PBE predicts that ordered W₀.₇₅Mo₀.₂₅O₃ [#75] ((001)-plane biaxial strain: -0.75%) has a lattice parameter along the a axis of 5.252 Å, a density of 6.200 g/cm3, an average distance from each atom to its closest neighbor of 1.821 Å, a minimum first-shell distance around Mo of 1.721 Å, a longest Mo–neighbour distance in the first coordination sphere of 1.903 Å and a (001) out-of-plane strain of 0.363 %. SevenNet-l3i5 (machine-learned potential) predicts that YGa4AlN6 [Cm] has a V/N of 12.5 A^3/atom.